Computed values

1. BeIn2GeN4 [I-42m]: hybrid DFT (HSE06) average volume per atom 12.1 Å3/atom
2. Al3Pt2Rh [P4/mmm, tetragonal]: r2SCAN+SOC average volume per atom 14.0 Å3/atom
3. InGa3AlSb5 [Cm]: PET-OMat-S (machine-learned potential) average volume per atom 31.3 Å3/atom
4. wolframite-type TaGaO4 [P2/c, monoclinic]: DFT (PBEsol) average volume per atom 10.6 Å3/atom